Calculated properties

We ran DFT-HSE06 on hexagonal NaSrP (P-62m) and found that its computed band gap is 2.0 eV.
We ran DFT-PBEsol on tetragonal MnFe4N5 (I-4m2) and found that its computed band gap is 0.0 eV.
We ran DFT-r2SCAN on monoclinic Lu2TeO6 (P2/c) (spin polarization neglected) and found that its computed band gap is 3.0 eV.
We ran r2SCAN+U on rhombohedral Ni2HfO5 (R-3m) and found that its computed band gap is 0.6 eV.